Simulation summary

Hf4Se3S5 (Cm), 2D form, 2 layers by PBE+D3(BJ) -> VBM depth below vacuum 5.87 eV
W2Mo2S7Se (Pm), 2D form, 2 layers by PBE0@PBE (remark: doubtful) -> electron affinity 3.21 eV
Bi3SbTe6 (Pm), 2D form, 1 layer by LDA -> VBM depth below vacuum 5.44 eV
dhcp Co (P63/mmc), (0001) surface, 10.1 Å film by PBE -> ⟨dNN⟩ 2.447 Å, geometric slab thickness excluding atomic radii 8.014 Å, shortest nearest-neighbor distance 2.435 Å